Q: What does SevenNet-0 (machine-learned potential) give for BaCaBiBr (space group R-3m) (remark: without LO-TO splitting)?
A: The ω_max(Γ) is 154 1/cm.

Q: What does HSE06+D3(BJ) give for C8H6O4 (space group P-1) (remark: without LO-TO splitting)?
A: The ω_max(Γ) is 3262 1/cm.